Computed values

formula & system & functional & remark & result \\
\hline
OH-terminated α-cristobalite SiO$_{2}$(101) with 4.9 single Si-OH groups per nm² & band of the Si-O stretch of O bonded to Hf and Si (mixed with the Hf-O stretch of O bonded to Hf and Si; one mode per cell) at the reacting site after the step O-HfBr3* + H2S → O-HfBr2(SH)* + HBr (earlier: HfBr4 binds at O-H and loses Br as HBr), cell covering 1.6 square nanometres & HSE06-D3(BJ) & the product may have lower forms & d$_{avg}$ of the bonds involved in the stretching mode 1.615 Å \\
hydroxylated α-Al$_{2}$O$_{3}$(0001) with a bridging OH density of 15.3 nm⁻² & band of the O-C stretch of CH3 bonded to O (2 modes per cell) at the reacting site after the step O-H* + SiPh(OMe)3 → O-SiPh(OMe)2* + MeOH, cell covering 1.4 square nanometres & r2SCAN+rVV10 & the product may have lower forms & d$_{avg}$ of the bonds involved in the stretching mode 1.424 Å; Cartesian force constant of the bonded pair projected onto the bond axis 20.7 eV/Å²; relative contribution of the named vibration to the band 73 % \\